Computed values

With DFT-r2SCAN, we obtain for Sc3Cu2Ga9 [Immm] a color coordinate L* of 82, a colour parameter a* of 1, a color parameter b* of 3 and a C*ab of 3.

Calculations on Rb2CaMnF6 [Fm-3m] with r2SCAN+U yield a saturation magnetization of 0.36 T.